Computed values

Within rev-vdW-DF2//r²SCAN+rVV10, SiMe2(NMe2)2 adsorbed on hydroxylated wurtzite ZnO(10-10), with 3.0 terminal OH, 3.0 bridging OH and 3.0 H2O per nm² (molecularly adsorbed at 0.75 per nm²) (remark: not checked against measurements) is found to have an energy of adsorption, negative when adsorption is favorable of -0.68 eV.
interstitially incorporated Al in amorphous Y2Si2O7 (defect charge +3, EF at mid-gap, mean over cells (lowest-energy site in each)) was studied in PBEsol on r²SCAN geometries (remark: not checked against measurements; a learned potential made the glass), where its solution energy relative to bulk Al equals -3.04 eV and its incorporation energy relative to an isolated Al atom equals -6.84 eV.
Within ωB97M-V//ωB97X-D3(BJ), the gas-phase dissociation ZnEt(NEtMe)⁻ → Zn(NEtMe) + C2H5⁻ (remark: not checked against measurements; the ion is at best metastable) is found to have a fragmentation energy at 0 K of 2.90 eV.
Within r²SCAN, an O atom (bonded to 2 In and 1 Ga; 2.61 Å from the defect) at interstitial H (charge -1; as H on metal; nearest metals Ga at 1.6 Å, In at 2.1 Å, In at 2.7 Å, Zn at 3.3 Å and In at 3.4 Å) in amorphous InGaZnO4 (remark: not checked against measurements; a learned potential made the glass; usually not the lowest form at this charge; without the cell's charged background, about 0.2 eV higher per unit of positive charge; with the core hole its sign may differ) is found to have an initial-state O 1s core-level shift (CLS) from the mean O binding energy in the defect-free film of -0.61 eV and an O 1s binding energy shift in the initial-state approximation, relative to the same atom without the defect of -0.08 eV.